compound, system, method, remark, result
clean NiSi(010) surface (indexed in Pnma with b as the shortest axis), "surface Ni atom (bonded to 4 Si, and to O of the adsorbate; 0.1 Å above the adsorbate-free surface's top heavy atom) beside intact adsorbed HCOOH, at a coverage of 0.89/nm²", RPBE ΔSCF on r2SCAN+rVV10 geometries, "its lab check passed, but had no case like this; the thin slab distorts; the surface is metastable, as it has a lower form; its calibration, in a metal, may not carry over", binding energy Eb of the nickel 2p3/2 level with respect to the Fermi energy after calibration to one experimental line 852.72 eV
clean NiAl(110) slab, "surface Ni atom (bonded to 6 Al and 3 Ni, and to C of the adsorbate; 0.1 Å below the adsorbate-free surface's top heavy atom; one of 2 alike) beside reacted Cr(CO)6 (split into C5CrO5 (on Al and Ni) and CO (on Ni)), at a coverage of 1.08/nm²", RPBE ΔSCF on r2SCAN+rVV10 geometries, "its lab check passed, but had no case like this; other products may be lower", binding energy Eb of the nickel 2p3/2 level with respect to the Fermi energy after calibration to one experimental line 852.93 eV; nickel 2p3/2 core-electron binding energy shift (ΔCEBE) from the same level in the substrate 0.05 eV